First-principles data

Q: What does DFT-r2SCAN give for an O atom (bonded to 2 In and 1 Ga; 3.93 Å from the defect) at an O vacancy holding two H (charge 0; as two H on metals; the missing O was bonded to 1 Ga and 2 Zn; nearest metals Zn at 1.5 Å, Zn at 2.7 Å, Zn at 2.8 Å, Zn at 3.5 Å and Ga at 3.5 Å) in amorphous-phase InGaZnO4 (remark: not checked against measurements; a learned potential made the glass; the structure isn't a minimum in HSE06; includes a lasting rearrangement of the glass; with the core hole its sign may differ)?
A: The initial-state O 1s binding energy relative to the average for oxygen in the defect-free film is 0.19 eV and the O 1s binding energy shift in the initial-state approximation, relative to the same atom without the defect is 0.12 eV.

Task: estimate the DFT-r2SCAN result for an O vacancy holding one H (charge +1) in amorphous In-Ga mixed oxide with a molar In-to-Ga ratio of 2:1 (remark: not checked against measurements; a learned potential made the glass; without the cell's charged background, about 0.2 eV higher per unit of positive charge; with the core hole its sign may differ; some sites include a lasting rearrangement of the glass).
Answer: mean of 5 per-site averages of the initial-state O 1s XPS binding energy shift for oxygen within 4 Å of the defect, with respect to the same atoms in its absence 0.05 eV, O 1s core-level shift ΔE_B in the initial-state approximation, averaged over all O within 4 Å of the defect and referenced to those atoms without the defect (lowest value among 5 sites) -0.10 eV and initial-state O 1s binding energy shift (averaged over O atoms within 4 Å of the defect, relative to the same atoms in the defect-free structure, maximum of 5 sites) 0.17 eV

Task: estimate the DFT-r2SCAN result for an O atom (neighbours Zn at 2.05 Å (which has 4 O), In at 2.14 Å (5 O), In at 2.17 Å (6 O), In at 2.27 Å (5 O); 2.54 Å from the defect) at an O vacancy (charge 0; the missing O was bonded to 3 In and 1 Zn; nearest metals In at 1.7 Å, In at 2.1 Å, Zn at 2.4 Å, In at 2.7 Å and Zn at 3.1 Å) in amorphous mixed oxide of indium, gallium and zinc in the atomic proportions 4:2:3 (remark: not checked against measurements; a learned potential made the glass; it may ionize in a larger cell; with the core hole its sign may differ).
Answer: initial-state O 1s binding energy relative to the average for oxygen in the defect-free film -0.01 eV and O 1s binding energy shift in the initial-state approximation, relative to the same atom without the defect 0.38 eV

Task: estimate the DFT-r2SCAN result for an O atom (bonded to 3 In and 1 Zn; 3.51 Å from the defect) at interstitial H (charge +1; as a hydroxyl; nearest metals In at 2.4 Å, In at 2.5 Å, In at 2.6 Å, Ga at 3.1 Å and In at 3.1 Å) in amorphous In-Ga-Zn oxide (In:Ga:Zn = 3:1:1) (remark: not checked against measurements; a learned potential made the glass; without the cell's charged background, about 0.2 eV higher per unit of positive charge; with the core hole its sign may differ).
Answer: initial-state O 1s binding energy relative to the average for oxygen in the defect-free film 0.49 eV and O 1s binding energy shift in the initial-state approximation, relative to the same atom without the defect 0.03 eV

Q: What does DFT-r2SCAN give for an O atom (bonded to 2 In and 1 Ga; 3.37 Å from the defect) at an O vacancy holding two H (charge +2; as one H on metal and a hydroxyl; the missing O was bonded to 3 In; nearest metals In at 1.9 Å, In at 2.1 Å, In at 2.3 Å, In at 3.1 Å and Ga at 3.3 Å) in amorphous mixed oxide of indium, gallium and zinc in the atomic proportions 2:1:1 (remark: not checked against measurements; a learned potential made the glass; without the cell's charged background, about 0.2 eV higher per unit of positive charge; with the core hole its sign may differ)?
A: The initial-state O 1s binding energy relative to the average for oxygen in the defect-free film is -0.14 eV and the O 1s binding energy shift in the initial-state approximation, relative to the same atom without the defect is 0.39 eV.

Q: What does DFT-r2SCAN give for an O atom (bonded to 3 Ga; 3.41 Å from the defect) at interstitial H (charge +1; as a hydroxyl; nearest metals Zn at 2.4 Å, In at 2.6 Å, In at 2.6 Å, Ga at 2.9 Å and Ga at 3.0 Å) in amorphous In-Ga-Zn oxide (In:Ga:Zn = 1:2:1) (remark: not checked against measurements; a learned potential made the glass; without the cell's charged background, about 0.2 eV higher per unit of positive charge; with the core hole its sign may differ)?
A: The initial-state O 1s binding energy relative to the average for oxygen in the defect-free film is 0.64 eV and the O 1s binding energy shift in the initial-state approximation, relative to the same atom without the defect is -0.04 eV.

Q: What does DFT-r2SCAN give for an O atom (bonded to 1 Ga and 2 Zn; 2.74 Å from the defect) at interstitial H (charge -1; as H on metal; nearest metals Ga at 1.6 Å, Zn at 2.0 Å, Ga at 2.6 Å, Ga at 2.9 Å and Ga at 3.0 Å) in amorphous In-Ga-Zn oxide (In:Ga:Zn = 1:3:2) (remark: not checked against measurements; a learned potential made the glass; usually not the lowest form at this charge; without the cell's charged background, about 0.2 eV higher per unit of positive charge; with the core hole its sign may differ)?
A: The initial-state O 1s binding energy relative to the average for oxygen in the defect-free film is -0.50 eV and the O 1s binding energy shift in the initial-state approximation, relative to the same atom without the defect is 0.00 eV.

Q: What does DFT-r2SCAN give for an O atom (bonded to 3 In and 1 Ga; 2.35 Å from the defect) at interstitial H (charge -1; as H on metal; nearest metals In at 1.8 Å, Ga at 2.2 Å, Zn at 2.3 Å, In at 3.1 Å and In at 3.3 Å) in amorphous mixed oxide of indium, gallium and zinc in the atomic proportions 3:1:2 (remark: not checked against measurements; a learned potential made the glass; usually not the lowest form at this charge; without the cell's charged background, about 0.2 eV higher per unit of positive charge; with the core hole its sign may differ)?
A: The initial-state O 1s binding energy relative to the average for oxygen in the defect-free film is 0.01 eV and the O 1s binding energy shift in the initial-state approximation, relative to the same atom without the defect is -0.19 eV.